| crystal | symmetry | case | theory | remark | result |
|---|---|---|---|---|---|
| CdInAlO4 | Imma | Tl substituting for Cd, 1 in 4 | GGA-PBE | - | length of lattice vector a 6.103 Å; b 6.509 Å; cell parameter along the c axis 8.995 Å; mean distance between the dopant and its 4 nearest neighbours 2.276 Å; lattice volume change on a per-atom basis 1.508 % |
| hcp cobalt | - | (0001) slab, slab thickness = 15.9 Å | GGA-PBEsol | - | density of electronic states g(E) within roughly 0.2 eV on either side of the Fermi level 0.832 states/eV per atom; spin polarisation of the electronic states near the Fermi level -63.67 %; maximum spin magnetic moment on a single atom 1.799 μ_B |
| zirconium(IV) sulfide | P2₁/c, No. 14 | (001) slab, slab thickness = 9.3 Å | GGA-PBE | doubtful: it includes the strain energy of another functional's geometry | γ_surf 0.81 J m-2 |
| W₂CoB₂ | Immm, No. 71 | (100) slab, slab thickness = 7.9 Å | GGA-PBEsol | - | workfunction 4.76 eV |
| PbMgSeTe | R3m, No. 160 | (112̄0) slab, slab thickness = 8.5 Å | DFT-LDA | - | EA 3.82 eV |
| barium sulphide | - | (110) thin film, roughly 11 Å in thickness, outermost Ba sites occupied by Pb | GGA-PBE | - | EA 4.55 eV |
| alpha-quartz-type carbon dioxide | - | (0001) slab, slab thickness = 4.6 Å | HSE06@PBE | - | calculated electronic band gap 7.67 eV |
| SnGeSTe | R3m, No. 160 | (112̄0) slab, slab thickness = 8.2 Å | GGA-PBE | - | ionization potential 4.67 eV |